crystal; space group; method; volume [Å³ per atom]
Co2Ga2Ge; P-3m1; r2SCAN meta-GGA; 13